First-principles data

monoclinic PbCd₃Se₃S [Cm] by optB86b-vdW (remark: doubtful: it includes the strain energy of another functional's geometry) → enthalpy of mixing ΔH_mix from the Cm end members PbCd₃S₄ and PbCd₃Se₄ -1.718 meV/atom